DFT results

amorphous In-Zn oxide (In:Zn = 1:2), Zn atom (bonded to 4 O; 3.78 Å from the defect) at interstitial H (charge -1; as a hydroxyl; nearest metals Zn at 2.5 Å, Zn at 2.6 Å, Zn at 2.6 Å, In at 2.7 Å and In at 2.7 Å) by r²SCAN (remark: such values missed their lab check; a learned potential made the glass; it may ionize in a larger cell; metals trap two of the electrons, and in HSE06 such forms are almost never as stable as charge +1; includes a lasting rearrangement of the glass) → ⁶⁷Zn C_Q -14.3 MHz, asymmetry η_Q of the quadrupole coupling tensor 0.32
Ga-Zn-O in the amorphous phase (Ga:Zn at. ratio 1:5), Zn atom (bonded to 4 O; 2.75 Å from the defect) at an O vacancy holding one H (charge +1; as H on metal; the missing O was bonded to 1 Ga and 2 Zn; nearest metals Zn at 1.7 Å, Zn at 1.9 Å, Ga at 2.4 Å, Zn at 2.8 Å and Zn at 2.8 Å) by HSE06 on r²SCAN geometries (remark: such values missed their lab check; a learned potential made the glass) → ⁶⁷Zn C_Q -15.2 MHz